Simulation summary

Formula	Space group	System	Method	Surface energy per unit area [J m-2]
HfSe	P-6m2	(10-10) surface	DFT-r2SCAN	1.57